A surface Si atom (bonded to 3 Si, and to N of the adsorbate; 0.2 Å below the adsorbate-free surface's top heavy atom) beside reacted SiH3(NEt2) (split into SiH3 (on Si) and C4H10N (on Si)) on p(2×2) asymmetric-dimer reconstruction of clean Si(100) (θ = 0.85 nm⁻²) was studied in HSE06 ΔSCF on r²SCAN+rVV10 geometries (remark: its lab check passed, but had no case like this; other products may be lower), where its Si 2p3/2 binding energy (referenced to the vacuum level of the adsorbate-free surface, calibrated to one measured line) equals 104.92 eV and its Si 2p3/2 BE shift from the substrate signal equals 0.62 eV.

Within HSE06 ΔSCF on r²SCAN+rVV10 geometries, a Si atom (in a molecule with no bond to the surface; bonded to 3 H and N) of intact adsorbed SiH3(NiPr2) on am-SiO₂ with a surface OH concentration of 4.1 per nm² (θ = 0.69 nm⁻²) (remark: its lab check passed, but had no case like this; one small patch, and a learned potential made the glass; the surface is metastable, as it has a lower form; at best metastable, as a reacted form is lower) is found to have a Si 2p3/2 binding energy (referenced to the vacuum level of the adsorbate-free surface, calibrated to one measured line) of 106.84 eV and a Si 2p3/2 BE shift from the substrate signal of -2.07 eV.